First-principles data

hybrid DFT (HSE06) gives Pd2PTe3 in P-3m1, #164 a computed energy gap of 0.00 eV.
HSEsol predicts that a (101)-oriented slab of Sc3CuAl2 (~12 Å slab cut parallel to {310} of the cubic parent structure, with Mg occupying the outermost Al sites) has a computed energy gap of 0.00 eV.